Simulation summary

r²SCAN predicts that Mg₈Ni intermetallic (space group I4/mmm) has a C11 of 48.9 GPa, a C12 of 36.1 GPa, a C13 of 44.6 GPa, a C33 of 54.4 GPa, a C44 of 52.2 GPa and a C66 of 45.2 GPa.
r²SCAN gives NiRh2Cu (space group P4mm) a ρλ figure of merit along the worst transport axis of 9.06 ×10⁻¹⁶ Ω m² and a current spin polarization of -8 %.
r²SCAN predicts that YPt₂ZnGa intermetallic (space group I4̄m2) has an average net Bader charge per Y atom of 1.87 e, an average net Bader charge per Pt atom of -1.43 e, an average net Bader charge per Zn atom of 0.43 e and an average net Bader charge per Ga atom of 0.55 e.
r²SCAN gives Sr₂Ir₂In₃Sn intermetallic (space group Cm) a Sr 4d PDOS at E_F (states/eV/Sr atom) of 0.30, an Ir 5d PDOS at E_F (states/eV/Ir atom) of 0.48, an In 5s PDOS at E_F (states/eV/In atom) of 0.049, an In 5p PDOS at E_F (states/eV/In atom) of 0.39, a Sn 5s PDOS at E_F (states/eV/Sn atom) of 0.037 and a Sn 5p PDOS at E_F (states/eV/Sn atom) of 0.40.